Computed values

Q: What does GGA-PBEsol give for TaPd6Zn in P4/mmm (remark: without LO-TO splitting)?
A: The highest-frequency Γ mode without LO–TO splitting is 222 cm^-1.

Q: What does MACE-MPA-0 (machine-learned potential) give for Ga5N4P in I-4m2, #119 (remark: without LO-TO splitting)?
A: The highest-frequency Γ mode without LO–TO splitting is 602 cm^-1.

Task: estimate the rVV10 result for α-KrF2 in I4/mmm (at 4 GPa) (remark: without LO-TO splitting).
Answer: highest-frequency Γ mode without LO–TO splitting 474 cm^-1

Task: estimate the GGA-PBEsol result for PdCu2In2 in R-3m, #166 (remark: without LO-TO splitting).
Answer: highest-frequency Γ mode without LO–TO splitting 181 cm^-1

Q: What does HSE give for PdAgZnTl in F-43m (remark: without LO-TO splitting)?
A: The highest-frequency Γ mode without LO–TO splitting is 125 cm^-1.

Q: What does BLYP give for RbHgTlCl6 in P312, #149 (remark: without LO-TO splitting)?
A: The highest-frequency Γ mode without LO–TO splitting is 209 cm^-1.

Q: What does PET-OMAD-S (machine-learned potential) give for LuNbN2 in P6_3/mmc, #194 (remark: without LO-TO splitting)?
A: The highest-frequency Γ mode without LO–TO splitting is 658 cm^-1.

Q: What does Stillinger-Weber (force field) give for Cd5ZnSSe5 in P3m1, #156 (remark: without LO-TO splitting)?
A: The highest-frequency Γ mode without LO–TO splitting is 398 cm^-1.